Calculations on Zr4AlN2 (Cmcm) with r²SCAN yield an enthalpy of formation of -1.29 eV per atom.

Calculations on Cd2Sn2As3P (C2) with r2SCAN+rVV10 yield an enthalpy of formation of -0.17 eV per atom.

Calculations on thallous phosphate (P63, no. 173) with r2SCAN+rVV10 yield a shear modulus G of 14 GPa and a tensile modulus of 34 GPa.

With r²SCAN, we obtain for Mn3Ru (Fm-3m) an atomic volume of 14.0 Å³/atom.